DFT results

| crystal | case | functional | remark | result |
|---|---|---|---|---|
| clean (110) surface of tungsten | reaction Hf(NMe2)4 → C8H23HfN4* + H* (by C-H scission; Hf(NMe2)4 = tetrakis(dimethylamido)hafnium) at a full inhibitor layer of benzenethiol (bound by PhSH → C6H5* + S* + ½ H2; 2.0 per nm²), 1.48 nm² surface unit cell, gas-phase pressure of 10 Pa | transition-state theory on optB88-vdW//r2SCAN+rVV10 | not checked against measurements; a product has no bond to the surface, and might desorb; an unconfirmed saddle; with estimated vibrations | log10 of the reverse rate constant in s⁻¹ (250 °C) 10.4 |
| a-InGaZnO₄ (cooling rate 3 K/ps) | O atom (bonded to 1 In, 1 Ga and 2 Zn; 3.80 Å from the defect) at an O vacancy holding one H (charge +1; as H on metal; the missing O was bonded to 3 Ga; nearest metals Ga at 1.6 Å, Ga at 2.1 Å, Ga at 2.7 Å, Ga at 2.8 Å and In at 3.3 Å) | DFT (r2SCAN) | such values missed their lab check; a learned potential made the glass; includes a lasting rearrangement of the glass; the sign means little, as η is near 1 | quadrupole coupling C_Q of ¹⁷O -3.02 MHz; field-gradient asymmetry η 0.93 |
| clean TiN(100) | reaction MoF6 → MoF5* + F* at a full inhibitor layer of acetylacetone (enol) (bound by Hacac → C5H7O2* + ½ H2; 3.4 per nm²), less one molecule per cell,, 1.78 nm² periodic slab model | r2SCAN+rVV10 | its electronic state is in doubt; other bonds change too | Bader charge of the reacting Ti atom at the transition state 2.05 e; Bader charge of the reacting Mo atom at the transition state 2.50 e; Bader charge of the reacting F atom at the transition state -0.74 e |
| the gas-phase reaction CH3CH2SH + cyclo[NHSiH2NHSiH2] → CH3CH2SSiH2NHSiH2NH2 | second reactant: a molecular model of a silazane ring of two Si; surface modeled: silicon nitride | CCSD(T)//ωB97X-D3(BJ) | not checked against measurements; a structure keeps a stray imaginary mode | activation enthalpy at 298 K (from separated reactants, singlet path) 95.1 kJ/mol |
| decomposition of adsorbed SiClN(C(CH₃)(NCH(CH₃)₂))(CH(CH₃)₂) to adsorbed SiN(C(CH₃)(NCH(CH₃)₂))(CH(CH₃)₂) and an adsorbed chlorine atom on the Ni termination of δ-Ni₂Si(100) (indexed with b < a < c) | - | RPBE//rev-vdW-DF2 | - | activation barrier from the adsorbed reactant 0.28 eV |
| SiH₃N(CH₃)₂(ads) → N(CH₃)₂(ads) + SiH₃(ads) on mixed-terminated (Co/Si) CoSi(100) | - | harmonic transition-state theory on r2SCAN+rVV10//rev-vdW-DF2 | the same calculation in rev-vdW-DF2 missed its lab check on barriers; it probably has a faster way to split; the slab's lower magnetic state isn't used | log10 of the forward rate constant in s⁻¹ (200 °C) 1.3; log10 of the forward rate constant in s⁻¹ (300 °C) 3.3; log10 of the forward rate constant in s⁻¹ (400 °C) 4.7; log10 of the backward rate constant in s⁻¹ (300 °C, per site at unit coverages) 2.6; log10 of the reaction probability per collision from the gas (300 °C) 0.0 |
| monoclinic hafnia | substitutional fluorine on the oxygen site paired with an oxygen vacancy (FO–VO), lowest-energy structure on the migration pathway | DFT (r2SCAN) | a rival form or path lies close; not checked against measurements | relaxation volume (charge +1, Fermi level at the valence band top) -2.0 Å³; relaxation volume (charge +1, Fermi level at the conduction band bottom) -1.2 Å³ |
| interfacial H at coincident Mo(110)/TiN(001) | most energetically favourable site, 1 impurity atom per 0.84 nm², cell matching 12:10, misorientation 26.2°, strain on TiN -1.9%/-4.1% | DFT (r2SCAN) | an idealized interface, with no sites tried inside the TiN | shortest H-Ti distance from the solute 1.96 Å; shortest H-Mo distance from the solute 1.99 Å; Bader charge of the H solute -0.52 e; Voronoi volume of the H solute 10.7 Å³ |
| gas-phase dissociation SiCl3(Me-amd)⁺ → SiCl3 + Me-amd⁺ (rearranged) | Me-amd: N,N'-dimethylacetamidinato | ωB97M-V//ωB97X-D3(BJ) | not checked against measurements | dissociation energy at 0 K 4.11 eV |
| F interstitial in amorphous Ga-Zn-O (Ga:Zn = 1:5) | fluoride site in the -1 state, F bound to 3 Zn (2.00, 2.14, 2.37 Å), E_F at the CB edge, vs. ½F₂ | hybrid DFT (HSE06) | a learned potential made the glass; not checked against measurements; one site in one model | formation energy (charge -1) -3.18 eV |
| the aqueous oxidation of the Ge-H bond of GeH(SiH3)(OH)-H (a cluster model of SiGe) by HO2⁻ | 3 further explicit waters, etchant at 1 mol/L, multistep oxidation | PBE0-D3(BJ)/SMD//B3LYP-D4 | this method missed its lab check | Gibbs energy of the reactant complex relative to the separated reactants (25 °C) 5.6 kJ/mol; Gibbs energy of the intermediate relative to the separated reactants (adduct, 25 °C) 19.8 kJ/mol; Gibbs energy of the second transition state relative to the separated reactants (H-O forms, Ge-H breaks and O-O breaks, 25 °C) 100.1 kJ/mol; Gibbs energy of the product complex relative to the separated reactants (25 °C) -366.1 kJ/mol |
| a free-standing (111) film of 5 cation layers cut from non-polar orthorhombic (Pbcn) ZrO2 | indexed on a 5.0 × 5.6 × 5.2 Å cell, with 2 × (O replaced by 2 F) on each face per 48 Å² cell | r2SCAN+rVV10 | not checked against measurements; the Pbcn crystal isn't quite a minimum | spacing between cation layers 1 and 2 (counted from the surface, mean of both faces) 3.071 Å; spacing between cation layers 2 and 3 (counted from the surface, mean of both faces) 3.058 Å |